DFT results

formula & symmetry & system & method & remark & result \\
\hline
rhombohedral BaIrNiCu & R3m & Co-for-Ir substitution ($\mathrm{Co_{Ir}}$), 1 in 8 & r²SCAN & - & density of electronic states g(E) within roughly 0.4 eV on either side of the Fermi level 0.677 states/eV per atom; spin polarization around the Fermi energy -9.12 %; net spin magnetic moment per cell 3.16 μB; maximum atom-resolved spin moment 2.074 μB \\
tetragonal Ag$_{9}$Zn$_{2}$Al & P4/mmm & neutral Zn-on-Ag antisite ($\mathrm{Zn_{Ag}}$) (site 2 of 4), 24-atom cell & LDA & - & density of electronic states g(E) within roughly 0.4 eV on either side of the Fermi level 0.311 states/eV per atom \\
tetragonal Zr$_{2}$InAl & P4/mmm & neutral Al vacancy ($\mathrm{V_{Al}}$), 32-atom cell & HSE06 & doubtful: the average over energy may be far from the value at the Fermi level itself, and can even change the other way & density of electronic states g(E) within roughly 0.4 eV on either side of the Fermi level 0.568 states/eV per atom \\
tetragonal VPd$_{8}$ & I4/mmm & Pt-for-Pd substitution ($\mathrm{Pt_{Pd}}$) (next to 10 Pd and 2 V), 1 in 24 & PBEsol & - & density of electronic states g(E) within roughly 0.4 eV on either side of the Fermi level 1.032 states/eV per atom \\
ScFeSi & P4/nmm & - & LDA & - & density of electronic states g(E) within roughly 0.4 eV on either side of the Fermi level 0.806 states/eV per atom \\
trigonal ZnNbF$_{6}$ & P312 & neutral O in an interstitial position ($\mathrm{O_{i}}$), 24-atom cell & PBEsol & - & density of electronic states g(E) within roughly 0.4 eV on either side of the Fermi level 0.585 states/eV per atom \\
tetragonal W$_{3}$S$_{2}$ & I4/mmm & - & rVV10 & - & density of electronic states g(E) within roughly 0.4 eV on either side of the Fermi level 0.773 states/eV per atom \\
L12 VNi3 & Pm-3m & - & r²SCAN & - & density of electronic states g(E) within roughly 0.4 eV on either side of the Fermi level 0.946 states/eV per atom; spin polarization around the Fermi energy 76.74 %; maximum atom-resolved spin moment 1.121 μB \\
triclinic Cu$_{10}$Sn$_{5}$Te$_{13}$I$_{2}$ & P1 & far pair & BEEF-vdW & doubtful: the average over energy may be far from the value at the Fermi level itself, and can even change the other way & density of electronic states g(E) within roughly 0.4 eV on either side of the Fermi level 0.336 states/eV per atom \\
tetragonal TiAu$_{2}$ & I4/mmm & Mg-for-Au substitution ($\mathrm{Mg_{Au}}$), 5.56% Mg & OFR2 & - & density of electronic states g(E) within roughly 0.4 eV on either side of the Fermi level 0.607 states/eV per atom; spin polarization around the Fermi energy 41.13 %; net spin magnetic moment per cell 4.726 μB; maximum atom-resolved spin moment 0.444 μB \\
hexagonal tantalum digermanide (TaGe$_{2}$) & P6$_{2}$22 & - & WC & - & density of electronic states g(E) within roughly 0.4 eV on either side of the Fermi level 0.322 states/eV per atom \\
La2CuAl6Si4 & R-3m & Ca substituting for La, 1 in 8 & HSE06 & - & density of electronic states g(E) within roughly 0.4 eV on either side of the Fermi level 0.220 states/eV per atom \\
hexagonal Ba$_{5}$Al$_{5}$P & P$\bar{6}$m2 & Sr-for-Ba substitution ($\mathrm{Sr_{Ba}}$) (9-fold site), 1 in 15 & r²SCAN & - & density of electronic states g(E) within roughly 0.4 eV on either side of the Fermi level 0.356 states/eV per atom \\
YAuBi2 & C2/m & - & r²SCAN & - & density of electronic states g(E) within roughly 0.4 eV on either side of the Fermi level 0.388 states/eV per atom \\
Y2RuIn3 & P63/mmc & - & PBEsol & - & density of electronic states g(E) within roughly 0.4 eV on either side of the Fermi level 0.582 states/eV per atom; G$_{VRH}$ 49.24 GPa; E$_{VRH}$ 125.8 GPa; C11 141.0 GPa; C12 73.92 GPa; C13 57.20 GPa \\
monoclinic PtNiGe$_{2}$ & P2$_{1}$/m & Au-for-Pt substitution ($\mathrm{Au_{Pt}}$), 25% Au & MS-PBEl & - & density of electronic states g(E) within roughly 0.4 eV on either side of the Fermi level 0.361 states/eV per atom \\